Computed values

[r²SCAN+rVV10 shifted to the HSE06 gap] TeF4 (space group C2/c): static refractive index n(0) = 1.59, optical dielectric constant = 2.54, index of refraction at 589 nm = 1.61, long-wavelength refractive-index anisotropy = 0.142, double refraction for 589 nm light = 0.151, Abbe number = 45